Simulation summary

silanol-terminated SiO₂ (α-cristobalite, (101) face) with 4.9 single ≡Si–OH sites per nm², surface O atom (bonded to H and Si, and to Al of the adsorbate; 0.1 Å below the adsorbate-free surface's top heavy atom) beside reacted AlCl (turned into AlClHO (with OH from the slab, on O and Si)), adsorption density 0.61 nm⁻²; r2SCAN+rVV10 (remark: other products may be lower); bond length O-H: 0.98 Å; bond length O-Si: 1.70 Å; bond length O-Al (to the adsorbate): 1.99 Å